Simulation summary

An isolated sheet of PtSSe (two layers, turned 180°, Se over S) was studied in PBE+D3(BJ) (remark: doubtful), where its electron affinity (EA) equals 5.36 eV.
Within PBEsol, an isolated sheet of tungsten disulfide (WS2) (two layers, turned 180°, S over S) is found to have an electron affinity (EA) of 3.90 eV.
Within HSE06, an isolated sheet of indium monosulfide (InS) (two layers, turned 180°, S over S) is found to have an electron affinity (EA) of 4.28 eV.
Within vdW-DF-cx, an isolated sheet of Bi2Se2Te (two layers, turned 180°, Se over Te) is found to have an electron affinity (EA) of 4.83 eV.
Within rev-vdW-DF2, an isolated sheet of molybdenum disulfide (MoS2) (two layers, turned 180°, S over a hollow) is found to have an electron affinity (EA) of 4.38 eV.
Within PBE+D3(BJ), a sheet of In2SeS (two layers, turned 180°, Se over a hollow) (remark: doubtful) is found to have an electron affinity (EA) of 4.86 eV.
An isolated sheet of lead bromide (PbBr2) (two layers, parallel, Br over Pb) was studied in r2SCAN, where its electron affinity (EA) equals 4.12 eV.
Within HSE06, an isolated sheet of MoSeTe (remark: doubtful) is found to have an electron affinity (EA) of 3.26 eV.
Within PBE+D3(BJ), an isolated sheet of tin disulfide (SnS2) (two layers, parallel, S over Sn) is found to have an electron affinity (EA) of 5.38 eV.
Within r2SCAN+rVV10, an isolated sheet of molybdenum ditelluride (MoTe2) (two layers, turned 180°, Te over Te) is found to have an electron affinity (EA) of 3.85 eV.
Within PBE+D3(BJ), a sheet of BiSbSeTe2 (two layers, turned 180°, Te over Se) (remark: doubtful) is found to have an electron affinity (EA) of 4.36 eV.
Within PBE+D3(BJ), a sheet of Bi2S3 is found to have an electron affinity (EA) of 5.26 eV.
Within LDA, an isolated sheet of PtSeTe (remark: doubtful) is found to have an electron affinity (EA) of 4.88 eV.
Within PBE+D3(BJ), a sheet of MoSe2 (two layers, turned 180°, Se over Se) is found to have an electron affinity (EA) of 3.87 eV.
An isolated sheet of magnesium iodide (MgI2) (two layers, turned 180°, I over I) was studied in HSE06, where its electron affinity (EA) equals 2.53 eV.
Within LDA, a sheet of GeC (two layers, parallel, C over C) is found to have an electron affinity (EA) of 3.57 eV.